- bare monoclinic HfO2(-111), F atom (in F4W; bonded to W; F-W 1.84 Å) of the adsorbed product of the step WF5* → WF4* + F* (earlier: WF6 dissociates at its bond to F), coverage 0.76 per nm²: r2SCAN ΔSCF on r2SCAN+rVV10 geometries (remark: its lab check passed, but had no case like this; the product may have lower forms) F 1s core ionization energy (relative to the vacuum level of the surface with no adsorbate, calibrated using one experimental peak) 691.09 eV